PBE predicts that La3YO6 [P3m1] (+1% biaxial strain in the (0001) plane, other dimensions held) has an energy difference ΔE with respect to the unstrained lattice of 2.881 meV/atom and an average in-plane normal stress (+ tensile, − compressive) of 3.008 GPa.
MACE-MPA-0 (machine-learned potential) gives NiAu2O4 [I41/a] (+1% biaxial strain in the (001) plane, other dimensions held) (remark: doubtful: it relaxed to a cell whose proportions differ from the given one's by over 8%) an energy difference ΔE with respect to the unstrained lattice of 2.317 meV/atom and an average in-plane normal stress (+ tensile, − compressive) of 2.959 GPa.
PBEsol gives C3Si [P3m1] (+1.2% shear strain between [0001] and [1-100]) an energy difference ΔE with respect to the unstrained lattice of 0.729 meV/atom and a σ_shear of 2.422 GPa.
MACE-MPA-0 (machine-learned potential) predicts that WCrGe2Si2 [Amm2] (+1% biaxial strain in the (100) plane) has an energy difference ΔE with respect to the unstrained lattice of 3.612 meV/atom and an average in-plane normal stress (+ tensile, − compressive) of 4.005 GPa.
MACE-MPA-0 (machine-learned potential) predicts that Ti2WMoSi4 [Pmm2] (+1.5% biaxial strain in the (001) plane) (remark: doubtful: it relaxed to a cell whose proportions differ from the given one's by over 8%) has an energy difference ΔE with respect to the unstrained lattice of 5.199 meV/atom and an average in-plane normal stress (+ tensile, − compressive) of 3.835 GPa.
PBEsol predicts that a two-dimensional crystal of PbTl2GeTe2 (+2.4% uniaxial strain along a shortest lattice vector, other dimensions held) has an energy difference ΔE with respect to the unstrained lattice of 2.685 meV/atom and a uniaxial stress (tension positive) of 1.379 N/m.
GFN1-xTB (tight binding) gives GeSi5N8 [Pm] (-2.25% uniaxial strain along [001], other dimensions held) an energy difference ΔE with respect to the unstrained lattice of 5.623 meV/atom and a longitudinal stress in uniaxial tension (+) or compression (−) of -6.967 GPa.
MEAM (force field) predicts that Fe4Co [Fmmm] (+4.5% shear strain between [100] and [010]) has an energy difference ΔE with respect to the unstrained lattice of 9.364 meV/atom and a σ_shear of 5.753 GPa.